Simulation summary

In4AlAs5 [I-4m2, #119] by HSE06 hybrid DFT => computed band-gap energy 0.8 eV
Hf2MoRu [P4/mmm] by DFT (PBEsol) => computed band-gap energy 0.0 eV
MgZn4Te5 [I-4m2, #119] by RS-DDH+SOC => computed band-gap energy 2.0 eV
Pb4SSe2Te [P-4m2, #115] by HISS+SOC => computed band-gap energy 0.7 eV
zincblende GaBi by AM05 => computed band-gap energy 0.0 eV
Mg2ZrTiN4 [P2/m, #10] by DD-RSH-CAM => computed band-gap energy 1.8 eV
TiNbMoSi5 [P4/mmm, #123], at the lattice parameters of TiNbMoAl5 by HSE06 hybrid DFT => computed band-gap energy 0.0 eV
B19 TiPt [Pmma], +4.5% uniaxial strain along [001], other dimensions held by HSE06 hybrid DFT => computed band-gap energy 0.0 eV